Calculated properties

* β-Si3N4(0001) with mixed NH2 (6.0 per nm²) and NH (6.0 per nm²) termination, reaction N-H* + SiMe(NMe2)3 → N-SiMe(NMe2)2* + HNMe2 (first ligand exchange), 1.50 nm² surface cell: r2SCAN+rVV10 net Bader charge of the reacting H atom at the saddle point 0.48 e, net Bader charge of the reacting Si atom at the saddle point 3.08 e
* a-SiO2 with an OH site density of 4.1 sites/nm², reaction O-H* + RuO4 → O-RuO3(OH)* at a full inhibitor layer of methanesulfonic acid (bound by MeSO3H + OH* → CH3SO3* + H2O; 3.4 per nm²), less one molecule per cell,, 1.45 nm² supercell: r2SCAN+rVV10 (remark: one patch of a glass that a learned potential made; the slab has a lower form) net Bader charge of the reacting H atom at the TS 0.66 e, net Bader charge of the reacting Ru atom at the TS 2.44 e